formula & symmetry & case & method & remark & result \\
\hline
KBa2SrRu2O9 & #194 & - & r2SCAN, harmonic & - & r2SCAN frequency of the lowest optical mode at Γ (negative values denote imaginary frequencies) -81 cm-1; r2SCAN maximum zone-center phonon frequency without the nonanalytic correction 820 cm-1; lowest r2SCAN vibrational frequency among modes that double the unit cell (negative for an imaginary mode) -69 cm-1; frequency of the most unstable phonon mode from r2SCAN (negative, or 0 if all modes are stable) -81 cm-1; highest lattice vibrational frequency from the r2SCAN meta-GGA 820 cm-1 \\
Y(SeH)Se & Pmn21 & - & derived from HSE06, and from the study of doping limits (r2SCAN, against HSE06's band edges) & - & energy span from the hole-doping limit to the electron-doping limit 0.93 eV \\
Mo2NiB4 & #71 & - & r²SCAN & - & cell volume per atom 9.3 Å^3/atom \\
Os4ZnGa6Si & #3 & (11-1) surface plane & r²SCAN & may be polar & surface energy per unit area 1.77 J/m^2 \\
Mo6Ni3GaN2 & #155 & - & r²SCAN & - & formation energy with respect to competing phases -12 meV atom⁻¹; electronic density of states at the Fermi level N(EF) 0.62 per eV per atom \\
LaCu16Ga8Al7Te32 & #81 & (001) surface plane & r²SCAN & - & surface energy per unit area 0.52 J/m^2 \\
LaPd3Se4 & #223 & (211) surface plane & r²SCAN & - & work function Φ 4.88 eV \\
Cs3B3Te2Se4 & #15 & - & r2SCAN+rVV10 & - & net spin moment 0.00 Bohr magnetons per atom \\
HfNi4Zn & #216 & interstitial C atom & r²SCAN & - & binding energy Eb of one inserted C atom -1.95 eV; relaxation volume of one C interstitial 7.5 Å3; C-induced change in net cell magnetic moment (one atom added) 0.00 μB \\
ZnGa2GeP4 & #121 & - & the Wannier-Mott model (on r2SCAN's masses and permittivity) & by the Wannier-Mott model & calculated exciton binding energy included in the optical gap 0.02 eV \\
YCuSn & #216 & - & r²SCAN & - & net spin moment 0.00 Bohr magnetons per atom \\
Mo5Si3C & #193 & - & r²SCAN & - & cell volume per atom 13.3 Å^3/atom \\
ZrMnSi & #62 & - & r²SCAN & - & mass density 5.94 g cm⁻³; formation energy with respect to competing phases -78 meV atom⁻¹; cohesive energy 5.30 eV/atom; electronic density of states at the Fermi level N(EF) 0.24 per eV per atom \\
BiSc3(BO3)4 & #148 & - & HSE06 & - & calculated electronic band gap Eg with SOC included 4.43 eV \\
KBiIrO6 & #44 & - & HSE06 & - & calculated energy band gap 1.42 eV \\
Zr13Hg6N8 & P-3m1 & (0001) surface & r²SCAN & - & work function Φ 4.48 eV \\